First-principles data

Calculations on a ScAl3N4 (010) [wurtzite (11-20)]/CuInS2 (103) stack with r2SCAN+rVV10 with HSE06 band edges yield a valence-band offset (ScAl3N4 minus CuInS2) of -1.38 eV and a conduction-band offset (ScAl3N4 minus CuInS2) of 2.47 eV. Calculations on a Te2SO7 (110)/AgScSe2 (10-12) stack with r2SCAN+rVV10 with HSE06 band edges yield a valence-band offset (Te2SO7 minus AgScSe2) of -2.76 eV and a conduction-band offset (Te2SO7 minus AgScSe2) of 0.710 eV. With r2SCAN+rVV10 with HSE06 band edges, we obtain for a Mg2GeO4 (111)/CaNb2O6 (100) stack a valence-band offset (Mg2GeO4 minus CaNb2O6) of 1.14 eV and a conduction-band offset (Mg2GeO4 minus CaNb2O6) of 1.11 eV. With r2SCAN+rVV10 with HSE06 band edges, we obtain for a CoO (100)/CuCrO2 (1-102) stack a valence-band offset (CoO minus CuCrO2) of -0.0891 eV and a conduction-band offset (CoO minus CuCrO2) of 0.264 eV.